Formula  Case  Functional  Remark  Result
the reaction Hf(CH3O)(MeCp)2(CH3)* → Hf(cyclo[C(CH2)CHCHCHCH])(CH3O)(MeCp)(CH3)* + H* on Hf/N-terminated HfN(100)  -  RPBE//rev-vdW-DF2  this method puts whole depositions too far uphill; an adsorbate's ring lies on the surface, and has nearly left its metal  reaction energy (each species adsorbed separately) -0.70 eV
amorphous HfO₂ network  reaction Hf-O + H2S → Hf-SH + H-O of one molecule with one Hf-O bond, lowest found in a search over such bonds  r²SCAN on r²SCAN+rVV10 geometries  the same calculation in r2SCAN+rVV10 missed its lab check on reaction energies; a learned potential made the glass; the search is unsure in glasses with a metal; the attacked bond doesn't fully break  reaction energy (from the free gas and the empty glass, negative if favourable) 0.53 eV